DFT results

## AuBa$_8$As$_5$ (space group I$\bar{4}$)
r²SCAN+rVV10 results
elastic constant C$_{16}$: -1.8 GPa

## Cs3Eu2Cl9 (space group P-3m1)
r²SCAN+rVV10 results
saturation magnetisation μ_0M_s: 0.31 T